Q: What does r²SCAN give for the Σ43 (335)[1-10] symmetric tilt grain boundary in fcc Cu (pulled along its normal at 0 K with the lateral lattice held, 44-site bicrystal 2.5 Å across at its narrowest with boundaries 12 Å apart, 450 eV cutoff, strain counted from the clean bicrystal's length) (remark: the cell's two boundaries interact)?
A: The distance between the Cu-Cu neighbours that the load stretches most (at 0% strain) is 2.55 Å and the radius of the largest void, to the nearest nucleus (at 0% strain) is 1.9 Å.